Simulation summary

According to r2SCAN, the ZrTa2AlC2(10-10) surface (P6_3/mmc) has a ΔE_ads of undissociated H2O at the r²SCAN level of -0.78 eV. At the r2SCAN level, the VWAsP(0 1 1) surface (Pmn2_1) shows a ΔE_ads of undissociated H2O at the r²SCAN level of -1.02 eV. According to r2SCAN, the Ni3PdSi4(0 1 2) surface (P2_1/m) has a ΔE_ads of undissociated H2O at the r²SCAN level of -0.55 eV. At the r2SCAN level, the VNi15Sn4(1 1 5) surface (P4/mmm) shows a ΔE_ads of undissociated H2O at the r²SCAN level of -0.78 eV. According to r2SCAN, the TaMoN(0 0 1) surface (P4/nmm) has a ΔE_ads of undissociated H2O at the r²SCAN level of -0.71 eV.